Calculated properties

Q: What does DFT (r2SCAN) give for CaBe2Ge2-type LaNi$_{2}$As$_{2}$?
A: The phonon-limited resistivity at 300 K along the best direction in r2SCAN is 42.47 μΩ cm.

Task: estimate the DFT (r2SCAN) result for SrRh$_{2}$BP (space group I4mm, #107).
Answer: phonon-limited resistivity at 300 K along the best direction in r2SCAN 22.28 μΩ cm, ratio of the highest to the lowest resistivity by direction in r2SCAN 1.31, phonon-limited resistivity at 77 K by Ziman's formula in r2SCAN 3.28 μΩ cm, rise of the phonon-limited resistivity with temperature at 300 K 0.40 % per K, Drude lifetime of the electrons at 300 K in r2SCAN 17.2 fs and plasma energy in r2SCAN 3.28 eV

Task: estimate the DFT (r2SCAN) result for CaZn (space group Cmcm, #63).
Answer: phonon-limited resistivity at 300 K along the best direction in r2SCAN 11.39 μΩ cm

Q: What does DFT (r2SCAN) give for ThCoAl (space group P$\bar{6}$2m, #189)?
A: The phonon-limited resistivity at 300 K along the best direction in r2SCAN is 30.55 μΩ cm.

Q: What does DFT (r2SCAN) give for Ti$_{2}$Ga$_{3}$ (space group P4/m, #83)?
A: The phonon-limited resistivity at 300 K along the best direction in r2SCAN is 22.44 μΩ cm, the ratio of the highest to the lowest resistivity by direction in r2SCAN is 1.93, the phonon-limited resistivity at 77 K by Ziman's formula in r2SCAN is 3.13 μΩ cm, the rise of the phonon-limited resistivity with temperature at 300 K in r2SCAN is 0.382 % per K, the Drude lifetime of the electrons at 300 K in r2SCAN is 13.6 fs and the plasma energy in r2SCAN is 3.66 eV.

Q: What does DFT (r2SCAN) give for Li$_{2}$OsSi (space group F$\bar{4}$3m, #216)?
A: The phonon-limited resistivity at 300 K along the best direction in r2SCAN is 10.34 μΩ cm.

Q: What does DFT (r2SCAN) give for TiGeTe (space group P4/nmm, #129)?
A: The phonon-limited resistivity at 300 K along the best direction in r2SCAN is 13.47 μΩ cm, the ratio of the highest to the lowest resistivity by direction in r2SCAN is 14.35, the phonon-limited resistivity at 77 K by Ziman's formula in r2SCAN is 2.41 μΩ cm, the rise of the phonon-limited resistivity with temperature at 300 K in r2SCAN is 0.379 % per K, the Drude lifetime of the electrons at 300 K in r2SCAN is 24.8 fs and the plasma energy in r2SCAN is 3.18 eV.

Q: What does DFT (r2SCAN) give for C15 Laves phase BaPd$_{2}$?
A: The phonon-limited resistivity at 300 K along the best direction in r2SCAN is 37.21 μΩ cm, the ratio of the highest to the lowest resistivity by direction in r2SCAN is 1, the phonon-limited resistivity at 77 K by Ziman's formula in r2SCAN is 8.20 μΩ cm, the rise of the phonon-limited resistivity with temperature at 300 K in r2SCAN is 0.34 % per K, the Drude lifetime of the electrons at 300 K in r2SCAN is 33.4 fs and the plasma energy in r2SCAN is 1.98 eV.